When Zr2Nb2Ge3 (space group C2/m) (+2.25% biaxial strain in the (001) plane, other dimensions held) is calculated with HISS+SOC, the calculated E_gap is 0.00 eV.

When PbNb5 (space group Cmmm) (sheared by +3.6% between the [001] and [100] axes) is calculated with PET-MAD-S 1.6 (machine-learned potential), the total energy per atom referenced to zero strain is 3.878 meV atom⁻¹ and the shear stress is 1.894 GPa.